Formula & Symmetry & Case & Functional & Nearest Ru–Cu separation [Å] & Offset Δr(Ru) from the lattice site [Å] \\
\hline
cubic copper & Fm-3m & Mn-Ru pair (Mn on Cu's site and Ru on Cu's site), 108-site supercell, 4.39 Å apart, on lattice sites 4.37 Å apart, sharing 2 host neighbours, parallel moments & r2SCAN meta-GGA & 2.55 & 0.01 \\